Calculated properties

Within HSE06-D3(BJ) on r2SCAN+rVV10 geometries, a bilayer of H-WSeTe (Se-W-Te from the bottom) in AbA AbA stacking (stacking listed bottom to top, anions in uppercase) (remark: not checked against measurements) is found to have an electrostatic potential difference (vacuum above minus vacuum below) of 1464.8 mV.

Within rev-vdW-DF2, a bilayer of GaSe-type In2SeTe (Se-In-In-Te from the bottom) in AbbA BccB stacking (stacking listed bottom to top, anions in uppercase) (remark: not checked against measurements) is found to have an electrostatic potential difference (vacuum above minus vacuum below) of 485.1 mV, a rigid-layer shear (C) mode frequency of 13.2 1/cm and a layer-breathing mode (LBM) frequency for rigid layers of 21.9 1/cm.

PtSSe (S-Pt-Se upward) on HfS2, AbC AcB stacked heterobilayer (stacking sequence read from the bottom up, capital letters denote anions, lattice-matched by strain) was studied in optB86b-vdW (remark: not checked against measurements), where its electrostatic potential difference (vacuum above minus vacuum below) equals 640.4 mV, its rigid-layer shear (C) mode frequency equals 15.2 1/cm and its layer-breathing mode (LBM) frequency for rigid layers equals 30.5 1/cm.

a bilayer of GaSe-type Ga2SSe (S-Ga-Ga-Se from the bottom) on HfS2 in AbC CaaC stacking (stacking sequence read from the bottom up, capital letters denote anions, lattice-matched by strain) was studied in rev-vdW-DF2 (remark: not checked against measurements), where its electrostatic potential difference (vacuum above minus vacuum below) equals 357.4 mV.

Within rev-vdW-DF2, a 3-layer stack of α-In2Se3-type Ga2Se3 (fourfold side down) in AbBcA BaAcB AbBcA stacking (stacking listed bottom to top, anions in uppercase) (remark: not checked against measurements; rough, as the gap is nearly or fully closed) is found to have an electrostatic potential difference (vacuum above minus vacuum below) of -2106.6 mV and an out-of-plane 2D polarization (positive upward) of -18.652 pC/m.

Within HSE06-D3(BJ) on r2SCAN+rVV10 geometries, a bilayer of boron phosphide on MoSSe (Se-Mo-S from the bottom) in AbA Ac stacking (sites lettered from the bottom, anions in capitals, strained to a common lattice) (remark: not checked against measurements) is found to have an electrostatic potential difference (vacuum above minus vacuum below) of -680.6 mV.

a bilayer of GaSe-type GaInS2 (S-In-Ga-S from the bottom) on SnSe2 in AbC CbbC stacking (stacking sequence read from the bottom up, capital letters denote anions, lattice-matched by strain) was studied in rev-vdW-DF2 (remark: not checked against measurements), where its electrostatic potential difference (vacuum above minus vacuum below) equals 287.0 mV.

a ZrSSe (S-Zr-Se from the bottom) on PtSe2 bilayer midway between AbC AbC and AbC BcA stacking (stacking sequence read from the bottom up, capital letters denote anions, lattice-matched by strain) was studied in HSE06-D3(BJ) on r2SCAN+rVV10 geometries (remark: not checked against measurements), where its electrostatic potential difference (vacuum above minus vacuum below) equals -48.5 mV.

a Janus WSSe homobilayer with atomic sequence Se-W-S-S-W-Se and stacking sequence AbA BcB from bottom to top (biaxial strain ε = -2%, site order: bottom to top, uppercase = anion) was studied in optB86b-vdW (remark: not checked against measurements), where its electrostatic potential difference (vacuum above minus vacuum below) equals -62.8 mV, its rigid-layer shear (C) mode frequency equals 15.9 1/cm, its layer-breathing mode (LBM) frequency for rigid layers equals 27.0 1/cm, its K-point splitting of the top two valence bands equals 66 meV and its difference in mean electrostatic potential at the atomic sites (upper layer minus lower) equals -61.3 mV.

Within rev-vdW-DF2, a bilayer of SnSSe (S-Sn-Se from the bottom) on ZrSe2 midway between AbC AbC and AbC BcA stacking (sites lettered from the bottom, anions in capitals, strained to a common lattice) (remark: not checked against measurements; rough, as the gap is nearly or fully closed) is found to have an electrostatic potential difference (vacuum above minus vacuum below) of 241.0 mV.

Within rev-vdW-DF2, SnSSe (S-Sn-Se upward) on HfSe2, AbC BaC stacked heterobilayer (stacking sequence read from the bottom up, capital letters denote anions, lattice-matched by strain) (remark: not checked against measurements) is found to have an electrostatic potential difference (vacuum above minus vacuum below) of 168.6 mV, a rigid-layer shear (C) mode frequency of 13.4 1/cm and a layer-breathing mode (LBM) frequency for rigid layers of 28.4 1/cm.

a parallel-aligned GeI2 homobilayer with AbC/AbC registry (stacking listed bottom to top, anions in uppercase) was studied in rev-vdW-DF2 in Quantum ESPRESSO on VASP's geometries (remark: not checked against measurements), where its electrostatic potential difference (vacuum above minus vacuum below) equals 0.0 mV.